ωB97X-D3(BJ) run on TS of the ligand exchange MoH(O)2Cl(g) + SiH4(g) → MoH2(O)2(g) + SiH3Cl(g), singlet path finished: Mo-Cl distance (breaking bond) = 2.42 Å, Mo-Cl Mayer bond order (breaking bond) = 0.59, Si-H distance (breaking bond) = 1.72 Å, Si-H Mayer bond order (breaking bond) = 0.39, Mo-H distance (forming bond) = 1.80 Å, Mo-H Mayer bond order (forming bond) = 0.54